First-principles data

C19H14NP (space group P-1) by r2SCAN+rVV10 → V_zz(P) -12.5 ×10²¹ V/m², asymmetry parameter of the electric field gradient at P 0.11, V_zz(N) -8.13 ×10²¹ V/m², asymmetry parameter of the electric field gradient at N 0.11, magnitude of C_Q(N) 4.02 MHz, highest-frequency N NQR line 3.13 MHz